crystal, symmetry, method, result, observed
trigonal SnSiP, P-3m1, vdW-DF-cx, density 4.48 g/cm³; states at Fermi level 0.24 per eV per atom, -
tetragonal ZrNI, P42/nmc, r2SCAN+rVV10, density 5.31 g/cm³; energy above competing phases 31 meV/atom; cohesive energy 5.71 eV/atom, "ZrNI (FeOCl type, Pmmn): density = 5.31 g/cm³ (X-ray density, X-ray powder diffraction)"
orthorhombic SrOsB4, Cmmm, r2SCAN meta-GGA, density 8.09 g/cm³; energy above competing phases 208 meV/atom; cohesive energy 6.02 eV/atom; states at Fermi level 0.21 per eV per atom, -
orthorhombic TlCuHfS3, Cmcm, r2SCAN meta-GGA, density 7.00 g/cm³; energy above competing phases -66 meV/atom; cohesive energy 4.70 eV/atom, -
RbIrPbH6, F-43m, r2SCAN meta-GGA, density 6.68 g/cm³; energy above competing phases 32 meV/atom; cohesive energy 2.91 eV/atom, -
orthorhombic Yb2Ag7, Cmcm, r2SCAN meta-GGA, density 10.10 g/cm³; energy above competing phases -29 meV/atom; cohesive energy 2.91 eV/atom; states at Fermi level 0.57 per eV per atom, -
cubic LuPtAs, F-43m, r2SCAN+D4, density 12.19 g/cm³; energy above competing phases 363 meV/atom; states at Fermi level 0.04 per eV per atom, -
Th2Te4O11Cl2, P-1, r2SCAN+rVV10, density 5.74 g/cm³; energy above competing phases -9 meV/atom; cohesive energy 5.08 eV/atom, -